First-principles data

[HSE06 on r2SCAN geometries] amorphous InGaZnO4 of low density (4.75 g/cm³), O atom (bonded to 2 In and 2 Zn at 2.00 to 2.25 Å), defect-free, quenched sample 5 (remark: such values missed their lab check; a learned potential made the glass): ¹⁷O quadrupole coupling constant (C_Q) = -2.01 MHz